Calculated properties

Y4Hf3O12 (space group P-1) / r2SCAN-L (remark: doubtful: it includes the strain energy of another functional's geometry) / formation energy: -3.82 eV per atom